Computed values

When the inverse Heusler Fe₂CoSi (331) surface is calculated with r²SCAN, the γ_surf is 2.5 J m-2.

When a (112̄0) slab of Mg-Ti-Co compound MgTi₄Co₅ (space group R3̄m, No. 166) is calculated with r²SCAN, the γ_surf is 2.3 J m-2.

We ran r2SCAN+rVV10 on ScInSe₂ (scandium indium selenide) (space group R3̄m, No. 166) and found that its ε(0) is 41.

We ran derived from first-order quasi-harmonic phonons in HSE06 (with r2SCAN's k-mesh correction) on Y3InO6 (space group R-3) and found that its thermoelastic relaxation strength at 300 K (HSE06) is 7.33 parts per thousand.

When La₃GaSe₆ (lanthanum gallium selenide) (space group Cmc2₁, No. 36) is calculated with Meep, on r2SCAN with the gap of HSE06, the WGP ER (λ = 193 nm) is 27.2 dB and the wire-grid transmission for the passed polarisation at 193 nm is 29 %.

When a (001) slab of Tb-Rh-Cd compound Tb₆RhCd₅ (space group Immm, No. 71) is calculated with r²SCAN, the electron work function is 3.7 eV.

When Mg2InN (space group P63/mmc) is calculated with r²SCAN, the elastic shear modulus is 23 GPa and the Young's modulus E is 61 GPa.

We ran r2SCAN0 on SrGa₄O₇ (strontium gallium oxide) (space group C2/c, No. 15) and found that its heat of formation is -2.4 eV per atom.

We ran r²SCAN on ZrGeSi (space group C2/c, No. 15) and found that its compression modulus is 127 GPa.

When a (101̄) slab of Sr-Rh-Bi compound SrRhBi (space group P2₁/c, No. 14) is calculated with r²SCAN, the γ_surf is 0.6 J m-2.

We ran HSE06 on Mg4MnS5 (space group I-4) and found that its calculated smallest direct gap is 4.05 eV.

When chalcopyrite CdSiAs2 (space group I-42d) is calculated with Boltzmann equation in the hybrid HSE06, the relative weight of the Wigner coherence term in κ_lat at 300 K (BTE with the HSE06 hybrid functional) is 1.00 %, the κL anisotropy (max/min) at 300 K from the HSE06 phonon BTE is 1.11, the lattice thermal conductivity along the least conductive direction at 300 K (BTE, HSE06) is 7.84 W/m·K, the mean ratio of phonon linewidth to phonon frequency at 300 K from the Boltzmann equation with HSE06 force constants is 0.90 % and the average lattice thermal conductivity at 300 K (HSE06) is 8.4 W/m·K.